PBEsol ΔSCF on HSE06 geometries gives an O atom (bonded to 3 Hf at 2.04 to 2.07 Å; 2.6 Å from the defect's centre; 3.6 Å into the amorphous HfO2 from the interface) at an O vacancy (charge 0; 5.3 Å into the amorphous HfO2 from the interface) in a stack of HfO2 on Si(001) (remark: atoms' shifts narrowly missed their lab check; one small model of the interface) an O 1s XPS peak shift toward higher binding energy from the average position inside the amorphous HfO2 before the defect is introduced of -0.24 eV, an initial-state contribution to the O 1s core-level shift relative to the mean line position inside defect-free amorphous HfO2 of -0.20 eV and a core-hole screening part of the oxygen 1s XPS peak shift from the mean position inside the defect-free amorphous HfO2 layer of -0.04 eV. HSE06 ΔSCF predicts that an O atom (bonded to 4 Hf at 2.11 to 2.33 Å; 6.0 Å into the amorphous HfO2 from the interface) in a stack of a-HfO2/a-InGa3Zn2O8 stack (remark: atoms' shifts narrowly missed their lab check; one small model of the interface) has a core-level shift (CLS) of O 1s from its mean binding energy at interior sites of the amorphous HfO2 of -0.27 eV. HSE06 ΔSCF on r2SCAN geometries predicts that an O atom (of a hydroxyl; neighbours Zn at 2.07 Å (which has 4 O), In at 2.15 Å (5 O), In at 2.35 Å (6 O); H at 0.995 Å; 0.99 Å from the defect) at an O vacancy holding two H (charge +2; as one H on metal and a hydroxyl; the missing O was bonded to 2 In and 2 Zn; nearest metals Zn at 1.8 Å, In at 2.4 Å, In at 2.4 Å, Zn at 2.8 Å and Zn at 3.6 Å) in amorphous In-Zn oxide (In:Zn = 1:5) (remark: a learned potential made the glass; without the cell's charged background, about 0.2 eV higher per unit of positive charge) has a XPS chemical shift ΔEb of the O 1s level relative to its mean in the defect-free film of 2.02 eV. PBEsol ΔSCF on HSE06 geometries predicts that an O atom (bonded to 1 H at 0.96 Å, 1 Ga at 2.07 Å, 1 In at 2.21 Å and 1 Zn at 2.29 Å; bonded to the added H; 0.9 Å into the amorphous InGaZnO4 from the interface) at an O vacancy with added H (charge +3; 0.4 Å into the amorphous InGaZnO4 from the interface) in a stack of a-Al2O3/a-InGaZnO4 stack (remark: atoms' shifts narrowly missed their lab check; one small model of the interface; includes a wider rearrangement of the stack; an unsure alignment; atoms move off their sites; the passivant doesn't stay bonded at the defect) has an O 1s core-level shift (CLS) referenced to the same atom in the defect-free cell of 2.38 eV, an O 1s ΔBE, initial-state part (with defect minus without, same atom) of 1.71 eV and a final-state component of the O 1s CLS vs. the same atom in the defect-free cell of 0.67 eV. PBEsol ΔSCF on r2SCAN geometries predicts that an O atom (bonded to 2 Si at 1.64 to 1.75 Å and 1 Ti at 2.18 Å; 3.3 Å from the defect's centre; 2.1 Å into the amorphous SiO2 from the electrode's outer plane) at F on O's site (2.0 Å into the amorphous SiO2 from the electrode's outer plane) in a stack of metal-insulator-metal stack (amorphous SiO2, TiN(001) electrodes, O excess of 1.7 atoms/nm²) (remark: atoms' shifts narrowly missed their lab check; one small model of the interface) has an O 1s core-level shift (CLS) referenced to the same atom in the defect-free cell of -0.75 eV, an O 1s ΔBE, initial-state part (with defect minus without, same atom) of -0.42 eV and a final-state component of the O 1s CLS vs. the same atom in the defect-free cell of -0.33 eV. HSE06 ΔSCF on r2SCAN geometries predicts that an O atom (neighbours Ga at 2.03 Å (which has 5 O), In at 2.11 Å (5 O), In at 2.14 Å (5 O), In at 2.24 Å (4 O); 2.49 Å from the defect) at an O vacancy holding one H (charge +1; as H on metal; the missing O was bonded to 3 In; nearest metals In at 1.9 Å, In at 2.1 Å, In at 2.3 Å, In at 3.1 Å and Ga at 3.3 Å) in amorphous 2:1:1 indium-gallium-zinc oxide (remark: not checked against measurements; a learned potential made the glass; without the cell's charged background, about 0.2 eV higher per unit of positive charge) has a XPS chemical shift ΔEb of the O 1s level relative to its mean in the defect-free film of 0.35 eV. LAK ΔSCF on r2SCAN geometries predicts that an O atom (neighbours Zn at 1.95 Å (which has 4 O), Zn at 1.97 Å (4 O), Zn at 1.98 Å (4 O), Zn at 1.99 Å (4 O)) in amorphous ternary oxide containing gallium and zinc in a mole ratio of 1 to 5 (pristine, quenched model 4) (remark: not checked against measurements; a learned potential made the glass) has a XPS chemical shift ΔEb of the O 1s level relative to its mean in the defect-free film of -0.07 eV. PBEsol ΔSCF on r2SCAN geometries gives La replacing Hf next to the H interstitial in ordered Hf0.5Zr0.5O2 (Pc) (polar orthorhombic phase, Hf and Zr in alternate (001) planes, charge -2, atom: O with 2 Zr at 2.07 to 2.29 Å, 1 Hf at 2.14 Å, 1 La at 2.31 Å and 2 O at 2.38 to 2.39 Å, 2.2 Å from the defect) (remark: such values missed their lab check) an O 1s core-level shift relative to the same site in the perfect crystal of -0.31 eV and an O 1s BE shift referenced to the mean over O sites in the pristine host of -0.54 eV. PBEsol ΔSCF on r2SCAN+rVV10 geometries gives an O atom (bonded to H and C, and to Ta of the surface) of intact adsorbed EtCOOH on distorted form of the adsorbate-free c-TaN(100) surface (θ = 0.65 nm⁻²) (remark: not checked against measurements; the thin slab distorts; the surface is metastable, as it has a lower form; the slab is probably too thin, so it may be 0.4 eV off; at best metastable, as a reacted form is lower) a core-level O 1s binding-energy shift (relative to O bonded to H and C in gaseous EtCOOH, after adding the adsorbate-free surface's work function) of -2.87 eV. HSE06 ΔSCF on r2SCAN+rVV10 geometries predicts that an O atom (in C4H8O; bonded to C, and to Si of the surface) of reacted butanal (turned into C5H11O (with CH3 from the slab, on Si)) on TMS-silylated amorphous SiO2 with 2.1 O-SiMe3 and 2.1 OH per nm² (θ = 0.69 nm⁻²) (remark: not checked against measurements; one small patch, and a learned potential made the glass; the surface is metastable, as it has a lower form; other products may be lower) has a core-level O 1s binding-energy shift (relative to O bonded to C in gaseous butanal) of -1.69 eV. HSE06 ΔSCF on r2SCAN geometries predicts that La replacing Hf next to Nb replacing Hf in monoclinic HfO2 (charge 0, atom: O with 1 Nb at 1.87 Å, 1 Hf at 2.17 Å and 1 La at 2.32 Å, 1.9 Å from the defect) (remark: such values missed their lab check) has an O 1s core-level shift relative to the same site in the perfect crystal of 0.18 eV and an O 1s BE shift referenced to the mean over O sites in the pristine host of -0.08 eV. PBEsol ΔSCF on HSE06 geometries predicts that an O atom (bonded to 2 Si at 1.64 to 1.65 Å with an angle of 113°; 3.2 Å from the defect's centre; 5.2 Å into the amorphous SiO2 from the interface) at an O vacancy with added H (charge +1; 5.7 Å into the amorphous SiO2 from the interface) in a stack of a-SiO2 on a-InGaZnO4 (model 2) (remark: atoms' shifts narrowly missed their lab check; one small model of the interface) has an O 1s core-level shift (CLS) referenced to the same atom in the defect-free cell of 0.73 eV, an O 1s ΔBE, initial-state part (with defect minus without, same atom) of 0.76 eV and a final-state component of the O 1s CLS vs. the same atom in the defect-free cell of -0.03 eV. LAK ΔSCF on r2SCAN geometries predicts that an O atom (bonded to 1 Si at 1.66 Å and 1 Ta at 1.92 Å with an angle of 141°; 2.7 Å from the defect's centre; 2.2 Å into the amorphous SiO2 from the electrode's outer plane) at interstitial N (2.0 Å into the amorphous SiO2 from the electrode's outer plane) in a stack of metal-insulator-metal stack (amorphous SiO2, TaN(001) electrodes, O excess of 4.0 atoms/nm²) (remark: atoms' shifts narrowly missed their lab check; one small model of the interface; atoms move off their sites) has an O 1s core-level shift (CLS) referenced to the same atom in the defect-free cell of -1.93 eV. LAK ΔSCF on r2SCAN geometries gives an O atom (neighbours Ga at 1.86 Å (which has 4 O), Zn at 1.96 Å (2 O), Zn at 1.98 Å (5 O); 3.47 Å from the defect) at an O vacancy holding one H (charge -1; as H on metal; the missing O was bonded to 2 Ga and 1 Zn; nearest metals Ga at 1.4 Å, Zn at 1.8 Å, Ga at 2.2 Å, Ga at 3.1 Å and Ga at 3.2 Å) in amorphous Ga-Zn oxide (Ga:Zn = 2:1) (remark: not checked against measurements; a learned potential made the glass; metals trap two of the electrons; without the cell's charged background, about 0.2 eV higher per unit of positive charge) a XPS chemical shift ΔEb of the O 1s level relative to its mean in the defect-free film of -0.60 eV. PBEsol ΔSCF on r2SCAN geometries gives Re replacing Ga in monoclinic Ga2O3 (charge +4, on the Ga site with 4 O at 1.84 to 1.87 Å, atom: O with 1 Re at 1.74 Å, 1.7 Å from the defect) (remark: such values missed their lab check; less sure, as charge may have moved towards the hole) an O 1s core-level shift relative to the same site in the perfect crystal of 2.58 eV and an O 1s BE shift referenced to the mean over O sites in the pristine host of 2.69 eV. r2SCAN ΔSCF gives Si on La's site next to interstitial H in hexagonal La2O3 (P-3m1) (charge 0, atom: O with 5 La at 2.40 to 2.83 Å, 3.7 Å from the defect) (remark: such values missed their lab check) an O 1s core-level shift relative to the same site in the perfect crystal of -0.28 eV, an O 1s BE shift referenced to the mean over O sites in the pristine host of -0.54 eV, an O 1s initial-state CLS vs. the equivalent site in defect-free bulk of -0.35 eV and a final-state contribution to the O 1s core-level shift relative to the same site in the perfect crystal of 0.07 eV. r2SCAN ΔSCF gives the O atom (of those within 4 Å) whose 1s level changes most at an O vacancy holding one H (charge -1; with two electrons trapped on metals) in amorphous 2:3:1 indium-gallium-zinc oxide (remark: not checked against measurements; a learned potential made the glass; without the cell's charged background, about 0.2 eV higher per unit of positive charge; some sites may ionize in a larger cell; some sites aren't minima in HSE06; some sites include a lasting rearrangement of the glass; most sites are probably less stable than at charge +1) a site-averaged oxygen 1s core-electron binding energy shift (ΔCEBE) for the 3 sites bonded to 1 indium and 2 gallium atoms, relative to the oxygen mean in the defect-free film of -0.38 eV and a mean O 1s core-level binding-energy shift over the 3 sites bonded to 1 In, 1 Ga and 1 Zn (relative to the O mean in the defect-free film) of -0.34 eV. LAK ΔSCF on r2SCAN geometries predicts that an O atom (neighbours Ga at 1.87 Å (which has 4 O), In at 2.19 Å (6 O), In at 2.33 Å (6 O), In at 2.46 Å (7 O)) in amorphous ternary oxide containing indium and gallium in a mole ratio of 3 to 1 (pristine, quenched model 7) (remark: not checked against measurements; a learned potential made the glass) has a XPS chemical shift ΔEb of the O 1s level relative to its mean in the defect-free film of 0.02 eV. PBEsol ΔSCF on HSE06 geometries gives an O atom (bonded to 2 Si at 1.63 to 1.64 Å with an angle of 127°; 2.4 Å from the defect's centre; 2.3 Å into the amorphous SiO2 from the interface at the C face (000-1) of 4H-SiC) at an O vacancy (charge 0; 1.5 Å into the amorphous SiO2 from the interface at the C face (000-1) of 4H-SiC) in a stack of nitrided SiO2 on the (0001) and (000-1) faces of 4H-SiC (remark: atoms' shifts narrowly missed their lab check; one small model of the interface) an O 1s XPS peak shift toward higher binding energy from the average position inside the amorphous SiO2 before the defect is introduced of -0.41 eV, an initial-state contribution to the O 1s core-level shift relative to the mean line position inside defect-free amorphous SiO2 of 0.14 eV and a core-hole screening part of the oxygen 1s XPS peak shift from the mean position inside the defect-free amorphous SiO2 layer of -0.55 eV. HSE06 ΔSCF on r2SCAN geometries gives Si on the Hf site next to Ti replacing Hf in hafnon (HfSiO4) (charge 0, atom: O with 2 Si at 1.65 to 1.72 Å and 1 Ti at 2.69 Å, 1.7 Å from the defect) (remark: such values missed their lab check) an O 1s XPS chemical shift relative to the defect-free host of 0.41 eV. r2SCAN ΔSCF predicts that an O atom (neighbours In at 2.15 Å (which has 5 O), In at 2.24 Å (6 O), In at 2.37 Å (4 O), In at 2.45 Å (6 O); 3.46 Å from the defect) at an O vacancy holding one H (charge -1; as H on metal; the missing O was bonded to 3 In; nearest metals In at 1.7 Å, In at 1.9 Å, In at 2.3 Å, Zn at 3.0 Å and In at 3.8 Å) in amorphous ternary oxide containing indium and zinc in a mole ratio of 5 to 1 (remark: not checked against measurements; a learned potential made the glass; it may ionize in a larger cell; metals trap two of the electrons, and in HSE06 such forms are almost never as stable as charge +1; without the cell's charged background, about 0.2 eV higher per unit of positive charge) has a XPS chemical shift ΔEb of the O 1s level relative to its mean in the defect-free film of -0.34 eV. PBEsol ΔSCF on HSE06 geometries gives an O atom (bonded to 2 Si at 1.62 to 1.69 Å with an angle of 141°; 3.4 Å from the defect's centre; 1.0 Å into the amorphous SiO2 from the Si0.5Ge0.5/SiO2 interface at the channel's upper face) at a Si dangling bond (backed by two Si and one Ge) (charge -1; 0.2 Å into the Si0.5Ge0.5 from the Si0.5Ge0.5/SiO2 interface at the channel's upper face) in a stack of HfO2/SiO2 on Si0.5Ge0.5(001) strained to Si (remark: atoms' shifts narrowly missed their lab check; one small model of the interface; the alloy is an ordered stand-in) an O 1s core-level shift (CLS) referenced to the same atom in the defect-free cell of -0.41 eV, an O 1s ΔBE, initial-state part (with defect minus without, same atom) of -0.43 eV and a final-state component of the O 1s CLS vs. the same atom in the defect-free cell of 0.02 eV. r2SCAN ΔSCF predicts that an O atom (of a hydroxyl; neighbours Zn at 1.96 Å (which has 4 O), Zn at 2.00 Å (4 O), Zn at 2.21 Å (4 O); H at 0.979 Å; 0.98 Å from the defect) at interstitial H (charge +1; as a hydroxyl; nearest metals Zn at 2.4 Å, Zn at 2.4 Å, Zn at 2.6 Å, Ga at 2.8 Å and Zn at 2.8 Å) in amorphous 1:3:6 indium-gallium-zinc oxide (remark: a learned potential made the glass; includes a lasting rearrangement of the glass; without the cell's charged background, about 0.2 eV higher per unit of positive charge) has a XPS chemical shift ΔEb of the O 1s level relative to its mean in the defect-free film of 1.82 eV. LAK ΔSCF on r2SCAN geometries predicts that an O atom (neighbours Zn at 1.94 Å (which has 3 O), Zn at 2.00 Å (4 O), In at 2.21 Å (6 O), In at 2.25 Å (6 O); 2.89 Å from the defect) at an O vacancy holding two H (charge 0; as two H on metals; the missing O was bonded to 3 In; nearest metals In at 1.9 Å, In at 2.3 Å, In at 2.4 Å, Zn at 3.2 Å and Zn at 3.3 Å) in amorphous ternary oxide containing indium and zinc in a mole ratio of 1 to 1 (remark: not checked against measurements; a learned potential made the glass; includes a lasting rearrangement of the glass) has a XPS chemical shift ΔEb of the O 1s level relative to its mean in the defect-free film of -0.10 eV. LAK ΔSCF on r2SCAN geometries gives an O atom (neighbours In at 2.02 Å (which has 5 O), In at 2.07 Å (5 O), In at 2.31 Å (5 O); 2.58 Å from the defect) at interstitial H (charge -1; as H on metal; nearest metals Zn at 1.6 Å, In at 2.3 Å, In at 2.6 Å, Zn at 3.7 Å and Ga at 3.7 Å) in amorphous In-Ga-Zn oxide (In:Ga:Zn = 3:1:1) (remark: not checked against measurements; a learned potential made the glass; usually not the lowest form at this charge; includes a lasting rearrangement of the glass; without the cell's charged background, about 0.2 eV higher per unit of positive charge) a XPS chemical shift ΔEb of the O 1s level relative to its mean in the defect-free film of -0.56 eV. HSE06 ΔSCF on r2SCAN geometries predicts that an O atom (neighbours Ga at 1.83 Å (which has 4 O), Ga at 1.92 Å (5 O), In at 2.14 Å (5 O); 2.6 Å from the defect) at an O vacancy holding one H (charge +1; as H on metal; the missing O was bonded to 1 In and 2 Ga; nearest metals Ga at 2.0 Å, In at 2.1 Å, Ga at 3.0 Å, Ga at 3.1 Å and Ga at 3.6 Å) in amorphous In-Ga oxide (In:Ga = 1:5) (remark: not checked against measurements; a learned potential made the glass; without the cell's charged background, about 0.2 eV higher per unit of positive charge) has a XPS chemical shift ΔEb of the O 1s level relative to its mean in the defect-free film of 0.53 eV. HSE06 ΔSCF on r2SCAN geometries gives the O atom (of those within 4 Å) whose 1s level changes most at an O vacancy (charge 0) in amorphous ternary oxide containing gallium and zinc in a mole ratio of 1 to 1 (remark: not checked against measurements; a learned potential made the glass; some sites include a lasting rearrangement of the glass) a mean O 1s binding energy of the 4 sites bound to 3 Ga minus that of all O atoms in the defect-free film of 0.23 eV, a site-averaged oxygen 1s core-electron binding energy shift (ΔCEBE) for the 6 sites bonded to 1 gallium and 2 zinc atoms, relative to the oxygen mean in the defect-free film of -0.62 eV and a site-averaged oxygen 1s core-electron binding energy shift (ΔCEBE) for the 5 sites bonded to 1 gallium and 3 zinc atoms, relative to the oxygen mean in the defect-free film of -0.14 eV. HSE06 ΔSCF gives an O atom (bonded to 1 H at 0.97 Å, 1 Si at 1.70 Å and 1 Zr at 2.22 Å; bonded to the added H; 2.3 Å into the amorphous SiO2 from the SiO2/Hf0.5Zr0.5O2 interface nearest the channel's lower face) at interstitial H (charge +1; 2.8 Å into the amorphous SiO2 from the SiO2/Hf0.5Zr0.5O2 interface nearest the channel's lower face) in a stack of Si(001)/SiO2/Hf0.5Zr0.5O2 stack (remark: atoms' shifts narrowly missed their lab check; one small model of the interface) an O 1s core-level shift (CLS) referenced to the same atom in the defect-free cell of 3.03 eV. r2SCAN ΔSCF on HSE06 geometries gives an O atom (bonded to 2 Si at 1.59 to 1.70 Å with an angle of 161°; 2.4 Å from the defect's centre; 0.4 Å into the Si0.75Ge0.25 from the interface) at a Ge vacancy (charge 0; 2.1 Å into the Si0.75Ge0.25 from the interface) in a stack of SiO2 on Si0.75Ge0.25(001) strained to Si (remark: atoms' shifts narrowly missed their lab check; one small model of the interface; the alloy is an ordered stand-in; includes this model's interface dipole) an O 1s XPS peak shift toward higher binding energy from the average position inside the amorphous SiO2 before the defect is introduced of -1.78 eV. HSE06 ΔSCF gives an O atom (bonded to 2 Si at 1.60 to 1.64 Å with an angle of 145°; 3.2 Å from the defect's centre; 0.8 Å into the amorphous SiO2 from the interface) at a Si dangling bond (backed by two Si and one Ge, a model of the Pb1 centre) (charge -1; 0.7 Å into the Si0.5Ge0.5 from the interface) in a stack of SiO2 on Si0.5Ge0.5(001) strained to Si (remark: atoms' shifts narrowly missed their lab check; one small model of the interface; the alloy is an ordered stand-in) an O 1s XPS peak shift toward higher binding energy from the average position inside the amorphous SiO2 before the defect is introduced of -1.37 eV. r2SCAN ΔSCF predicts that an O atom (neighbours Ga at 1.81 Å (which has 4 O), Zn at 1.94 Å (4 O), In at 2.01 Å (5 O)) in amorphous 1:4:1 indium-gallium-zinc oxide (pristine, quenched model 3) (remark: not checked against measurements; a learned potential made the glass) has a XPS chemical shift ΔEb of the O 1s level relative to its mean in the defect-free film of -0.49 eV. HSE06 ΔSCF predicts that an O atom (bonded to 1 Zn at 1.88 Å, 1 Ga at 1.92 Å and 1 In at 2.05 Å; 1.7 Å from the defect's centre; 5.9 Å into the amorphous In3GaZn2O8 from the interface) at an O vacancy (charge +2; 6.8 Å into the amorphous In3GaZn2O8 from the interface) in a stack of a-Al2O3/a-In3GaZn2O8 stack (remark: atoms' shifts narrowly missed their lab check; one small model of the interface; includes a wider rearrangement of the stack; an unsure alignment) has an O 1s XPS peak shift toward higher binding energy from the average position inside the amorphous In3GaZn2O8 before the defect is introduced of 0.26 eV.